Cr4 Ga1 Na1 S8 (F-43m) | r²SCAN | VB1–VB2 splitting in the spin channel of the VBM 0.00 eV